Calculated properties

At the r2SCAN meta-GGA level, tetragonal W2MoAl [P42/mmc, No. 131] shows a unit-cell parameter a of 4.987 Å and a c-axis length of 4.918 Å.
At the DFT-LDA level, a (110) slab of monoclinic Ge2SbTe4 [C2/m, No. 12] (11.6 Å slab) shows a work function of 4.56 eV.
At the DFT-LDA level, monoclinic Al3GaPSb3 [Pm, No. 6] (remark: doubtful: it includes the strain energy of another functional's geometry) shows a formation energy from the elements of -0.18 eV per atom.
At the DFT-LDA level, a neutral selenium vacancy defect (Vac_Se) (4-fold site) in trigonal K3BiAs6Se12 [P-3, No. 147] (44-atom simulation cell, with respect to the elemental phases) (remark: doubtful: it includes the strain energy of another functional's geometry) shows an E_f of 1.28 eV.